Task: estimate the DFT (r2SCAN) result for the beta1-UK2F6 (10-10) surface (5.7 Å thick film).
Answer: magnetic moment 0.22 μ_B/atom

Task: estimate the DFT (r2SCAN) result for MnNiSe$_{2}$ (space group P$\bar{3}$m1, #164).
Answer: magnetic moment 1.72 μ_B/atom

Q: What does DFT (r2SCAN) give for W$_{2}$Mo$_{2}$Co(010) surface (space group Cm, #8) (4.7 Å film)?
A: The magnetic moment is 0.37 μ_B/atom.

Task: estimate the DFT-PBEsol result for Ca$_{3}$CrN$_{3}$(001) surface (space group Cmcm, #63) (10.0 Å film).
Answer: magnetic moment 0.14 μ_B/atom

Q: What does DFT (r2SCAN) give for the (110) surface of Fe2Ir3Zn (space group P4/mmm) (3.8 Å film)?
A: The magnetic moment is 1.44 μ_B/atom.

Task: estimate the DFT (r2SCAN) result for the (10-10) surface of UAu2 (space group P6/mmm) (16.6 Å film) (remark: not the ground state).
Answer: magnetic moment 1.01 μ_B/atom

Task: estimate the WC result for a thin film exposing the (0001) face of FeCo$_{4}$ (about 8 Å thick ({111} on the underlying cubic axes)).
Answer: magnetic moment 1.95 μ_B/atom

Q: What does HISS give for CrTaC$_{2}$(110) surface (space group P4/mmm, #123) (8.6 Å film) (remark: doubtful)?
A: The magnetic moment is 0.63 μ_B/atom.

Task: estimate the DFT (r2SCAN) result for FeNiGe (space group P6$_{3}$/mmc, #194) (remark: not the ground state).
Answer: magnetic moment 0.94 μ_B/atom

Q: What does DFT-PBEsol give for a (001) film of Fe4Co3 (about 10 Å thick ({100} on the underlying cubic axes), with Cr for the outermost Fe)?
A: The magnetic moment is 2.32 μ_B/atom.

Q: What does DFT (r2SCAN) give for the (11-20) surface of NiCo2Ge2 (space group P-6m2) (7.7 Å film) (remark: not the ground state)?
A: The magnetic moment is 0.63 μ_B/atom.

Q: What does HSE03 give for GdCuCd(10$\bar{1}$0) surface (space group P$\bar{6}$2m, #189) (6.4 Å film)?
A: The magnetic moment is 2.71 μ_B/atom.

Task: estimate the DFT-PBEsol result for MnPdNi3 (space group C2).
Answer: magnetic moment 1.13 μ_B/atom

Task: estimate the DFT-PBEsol result for a thin film exposing the (0001) face of TiGe$_{2}$ (about 11 Å thick, with V for the outermost Ti).
Answer: magnetic moment 0.17 μ_B/atom

Task: estimate the DFT (r2SCAN) result for Co2Pd3Ni (space group P1).
Answer: magnetic moment 0.96 μ_B/atom

Q: What does vdW-DF-cx give for TaCr$_{2}$S$_{6}$ (space group P$\bar{3}$1m, #162)?
A: The magnetic moment is 0.56 μ_B/atom.

Task: estimate the hybrid DFT (HSE06) result for Cs$_{4}$IrS$_{4}$ (space group C2/m, #12) (remark: not the ground state).
Answer: magnetic moment 0.33 μ_B/atom

Task: estimate the DFT-PBEsol result for a thin film exposing the (101) face of BaCo$_{2}$N$_{2}$ (about 8 Å thick (on the ordered crystal's own axes), with Zn for the outermost Co).
Answer: magnetic moment 0.01 μ_B/atom

Task: estimate the hybrid DFT (HSE06) result for CoNi$_{2}$(001) surface (space group Immm, #71) (3.7 Å film) (remark: doubtful: the cells may be in different spin or electronic states, so their differences needn't come from the stated change).
Answer: magnetic moment 1.28 μ_B/atom

Task: estimate the hybrid DFT (HSE06) result for FeNi$_{5}$ (space group P4/mmm, #123).
Answer: magnetic moment 1.15 μ_B/atom

Q: What does LDA+U give for Ni$_{2}$PtF$_{8}$ (space group C2/m, #12) (remark: not the ground state)?
A: The magnetic moment is 0.36 μ_B/atom.

Q: What does r2SCAN+rVV10 give for Ti$_{2}$Pt$_{3}$Zn(100) surface (space group C2/m, #12) (12.3 Å film)?
A: The magnetic moment is 0.10 μ_B/atom.

Q: What does TM give for a thin film exposing the (001) face of CmAs (about 12 Å thick)?
A: The magnetic moment is 3.50 μ_B/atom.

Q: What does DFT-PBEsol give for WVO$_{4}$(100) surface (space group Pmn2$_{1}$, #31) (4.2 Å film)?
A: The magnetic moment is 0.10 μ_B/atom.

Task: estimate the DFT-PBEsol result for Co$_{10}$Ni$_{5}$Pt (space group Immm, #71).
Answer: magnetic moment 1.27 μ_B/atom

Q: What does DFT (r2SCAN) give for a thin film exposing the (100) face of ZrTiAg (about 9 Å thick, with Li for the outermost Ag)?
A: The magnetic moment is 0.31 μ_B/atom.

Q: What does hybrid DFT (HSE06) give for the (11-20) surface of Co2PtNiCu4 (space group P3m1) (3.8 Å film)?
A: The magnetic moment is 0.69 μ_B/atom.

Task: estimate the hybrid DFT (HSE06) result for NiRhInCo5 (space group Pm, No. 6).
Answer: magnetic moment 1.38 μ_B/atom

Q: What does DFT (r2SCAN) give for K2FeNiCl6 (space group C2)?
A: The magnetic moment is 0.60 μ_B/atom.

Q: What does DFT-PBEsol give for Fe$_{5}$Pt$_{2}$PdNi$_{2}$ (space group P4/mmm, #123)?
A: The magnetic moment is 1.62 μ_B/atom.

Task: estimate the DFT (r2SCAN) result for VFeNiZn$_{3}$ (space group I4/mmm, #139) (remark: doubtful).
Answer: magnetic moment 0.47 μ_B/atom

Task: estimate the HSEsol result for a (001) film of ZrNb2Mo2 (about 9 Å thick (on the ordered crystal's own axes), with Cr for the outermost Mo).
Answer: magnetic moment 0.61 μ_B/atom